Simulation summary

Ba2Sr2Bi3SnO12 in R-3 by r2SCAN+rVV10, for the best-conducting or the mean polarisation => energy of the lowest-lying plasmon mode for the most conducting or the mean polarization 0.83 eV
zinc tin tantalum nitride (Zn4Sn3TaN8) in Cm by r2SCAN => density 6.99 g cm⁻³, decomposition energy (negative if stable) 82 meV per atom, E_coh 4.09 eV per atom, DOS(E_F) 0.15 per eV per atom
ordered Cs0.5K0.5SbS2 in C2 by r2SCAN+rVV10 => volume per atom 32.6 Å3/atom
CdGeTe2 in P3m1 by an optimally tuned hybrid (PBE-based, with a spin-orbit correction) => calculated direct–fundamental bandgap difference (optimally tuned hybrid functional) 0.31 eV